SrRu3O9 (P2_1/m), at 300 K
functional: r²SCAN
a-axis lattice thermal conductivity of a single 100 nm grain: 3.8 W/(m·K)
phonon thermal conductivity in the b direction inside one 100 nm grain: 6.7 W/(m·K)
lattice thermal conductivity κ_L of an individual 100 nm crystallite along the c axis: 3.6 W/(m·K)

Ag3Co(CN)6 (P-31m), hole-type charge carriers
functional: r2SCAN with spin–orbit coupling
S (900 K, doping 1e+18 cm⁻³): 790 uV/K
S (900 K, doping 1e+19 cm⁻³): 592 uV/K
S (900 K, doping 1e+20 cm⁻³): 394 uV/K
S (900 K, doping 1e+21 cm⁻³): 202 uV/K

NaScAs2O7 (C2)
functional: HSE
high-frequency dielectric constant: 2.97
refr. index: 1.72
birefringence δ: 0.025
sub-gap reflectivity R: 0.071
clamped-ion polarisability: 13.6 Å³ per formula unit

SrCrP2O7 (P21/c), at 600 K
functional: r2SCAN+U
cutoff frequency for 50% of the phonon heat transport in 100 nm grains: 61 cm⁻¹
cutoff frequency for 90% of the phonon heat transport in 100 nm grains: 256 cm⁻¹